Simulation summary

[HSE06] lithium trifluoroberyllate (space group No. 114): theoretical least direct gap = 9.98 eV
[r2SCAN] ordered LiSr0.5Ca0.5N (space group No. 99): volume = 13.2 Å³/atom
[phonons alone in PBEsol, at 300 K] H4MgSc (space group No. 166): mean free path of electrons at 300 K = 10.1 nm
[r2SCAN] K2NbO6V (space group No. 160): volume = 12.5 Å³/atom
[r²SCAN+D4] lithium monophosphide (space group No. 154): theoretical band gap = 0.26 eV
[DD-r²SCANH with spin-orbit coupling] CsNb3O10Pb2 (space group No. 123): theoretical band gap = 3.10 eV
[r²SCAN+rVV10] H2Sr3Tl2 (space group No. 139): volume = 25.8 Å³/atom
[AMSET (r²SCAN's bands fitted to HSE06's, with spin-orbit coupling)] Li6MgO4 (space group R-3m), temperature: 300, bands: hse06, carriers: holes, doping: 19: share of polar phonons in the pure crystal's scattering of holes at 300 K = 83 %, rate at which polar phonons scatter holes in the pure crystal at 300 K = 48.6 per ps, Seebeck coefficient with 10¹⁹ holes per cm³ at 300 K by AMSET = 453 μV/K